Computed values

Experimentally, MgO (Fm-3m) has an ionisation energy of 6.7 eV (MIES). We ran DFT-HSE06 on a (11$\bar{2}$0) slab of magnesium oxide (MgO) in No. 186 (8.1 Å slab) and found that its IP is 6.5 eV.
We ran DFT-PBEsol on a neutral vacancy on the Ni sublattice in Cu1 Ni1 Pt2 Ti2 Zn2 in No. 115 (supercell of 32 atoms) and found that its average nearest-neighbor outward relaxation at the defect site is -0.039 Å and its maximum host-atom displacement Δr$_{max}$ is 0.068 Å.
We ran DFT-PBEsol on Ba3Mg2 in P4/mmm and found that its cell volume per atom is 43 Å^3/atom.
We ran N12 on a neutral vacancy on the Nb sublattice (next to 6 Mn, 6 Nb and 2 Ru) in Mn5 Nb6 Ru1 in No. 71 (24-atom cell, chemical potentials of the pure elements) (remark: doubtful: it includes the strain energy of another functional's geometry) and found that its formation energy is 3.6 eV.